Formula	System	Functional	Remark	log10(k1/s⁻¹), forward step, T = 200 °C	log10(k1/s⁻¹), forward step, T = 300 °C	log10(k1/s⁻¹), forward step, T = 400 °C
HCOOH* → COOH* + H* on Rh(111) precovered with 6.0 Cl/nm²	supercell area of 1.01 nm²	harmonic transition-state theory on RPBE//rev-vdW-DF2	the reactant is unbound in this method, so this means little	5.8	6.9	7.6